Calculated properties

Calculations on the reaction Ga(CH3)2* + H* → GaCH3* + CH4(g) (elimination from an adsorbed fragment; the group's CH3 leaves with the other site's H) at the two atoms of one dimer (Ge-Ga(CH3)2 and Ge-H) on silicon (001)-2x1 passivated with hydrogen except at the sites involved (A_cell = 2.36 nm²) with r2SCAN+rVV10 yield a Δμ⊥ per cell (TS minus unreacted surface, positive toward vacuum) of 0.20 e Å, a Hirshfeld charge at the TS geometry of the Ge atom taking part in the reaction of -0.04 e, a Hirshfeld charge at the TS geometry of the H atom taking part in the reaction of 0.00 e, a Hirshfeld charge at the TS geometry of the Ga atom taking part in the reaction of 0.30 e, a Hirshfeld charge at the TS geometry of the C atom taking part in the reaction of -0.17 e and a shift in the cell's dipole toward the vacuum after the step and purge of any gaseous product, referenced to the pre-step surface of 0.10 e Å.
With r2SCAN+rVV10, we obtain for the etch step (*N)2SiF2 + HCl(g) + H2O(g) → (*N)SiClF2 + *NH + H2O(g) (HCl breaking the Si-N back bond, with H2O as the proton's relay; once the site has reacted with 1 HF; the site also has a dative bond to *NH2) on NH2/NH-terminated β-Si3N4(0001) (6.0 NH2/nm², 6.0 NH/nm²) (A_cell = 1.50 nm²) a shift in the out-of-plane dipole per cell relative to the pre-step surface (positive toward vacuum, after reaction and loss of any volatile product) of -0.49 e Å.
With r2SCAN+rVV10, we obtain for the etch step (*O)SiF3 + H2O(g) + H2O(g) → *OH + H2O(g) + SiF3(OH)(g) (H2O breaking the last Si-O back bond, with a second H2O as the proton's relay; once the site has reacted with 2 HF) on α-cristobalite SiO2(101) surface with 4.9 single silanols/nm² (A_cell = 1.63 nm²) a shift in the out-of-plane dipole per cell relative to the pre-step surface (positive toward vacuum, after reaction and loss of any volatile product) of 0.10 e Å.
Calculations on the etch step *In + *OH + HF(g) → *In-F + H2O(g) (HF turning OH into H2O) on hydroxylated bixbyite In2O3(111), with 3.4 bridging OH per nm² (1.78 nm² cell) with r2SCAN+rVV10 yield a shift in the out-of-plane dipole per cell relative to the pre-step surface (positive toward vacuum, after reaction and loss of any volatile product) of -0.24 e Å.